* tetragonal NbVO₅ (niobium vanadium oxide) (P4/nmm, No. 129), (100) slab, 10.2 Å film: HSE calculated smallest direct gap 3.448 eV
* trigonal Hf₂CN₄ (P3̄m1, No. 164), (101̄1) slab, 11.3 Å film: HSE calculated smallest direct gap 3.955 eV
* rhombohedral Na₂ZrCl₆ (sodium zirconium chloride) (R3̄, No. 148), 2D sheet, 2 layers: GW (G0W0 from r²SCAN) calculated smallest direct gap 7.253 eV
* orthorhombic Hg₃STe₂ (Cmc2₁, No. 36), (100) slab, 6.7 Å film: HSE calculated smallest direct gap 1.872 eV